crystal, symmetry, case, functional, surface energy [J/m^2]
Hg₃Zn₂CdS₃Se₃, P31m, "(101̄0) slab, 18.5 Å film", GGA-PBEsol, 0.26